According to GGA-PBEsol, a neutral Mo-on-Al antisite (next to 4 Al, 2 Mo, 2 Nb and 4 Ni) in NbMoNi2Al4 (P-4m2) (32-atom cell) has a DOS near EF (about ±0.4 eV) of 0.838 states/eV per atom.
According to HSE, a (110) slab of cobalt nickel silicide CoNiSi (Pnma, orthorhombic) (8.8 Å thick film) has a DOS near EF (about ±0.2 eV) of 0.228 states/eV per atom, a degree of spin polarisation around EF of 7.92 % and a maximum local spin moment of 1.774 μ_B.